Computed values

Task: estimate the HSE06 ΔSCF on r²SCAN+rVV10 geometries result for a Mo atom (in ClMoO2; bonded to 2 O and Cl, and to 2 O of the surface) of reacted MoO2Cl2 (split into ClMoO2 (on O and Y) and Cl (on Y)) on hydroxylated bixbyite Y2O3(111), with 3.1 bridging OH per nm² (coverage 0.52 per nm²) (remark: not checked against measurements; other products may be lower; less sure, as electrons probably drifted into a level that the hole pulls down; less sure for a transition metal in a compound).
Answer: Mo 3d5/2 BE shift relative to gas-phase MoO2Cl2 (Mo bonded to 2 O and 2 Cl) -3.42 eV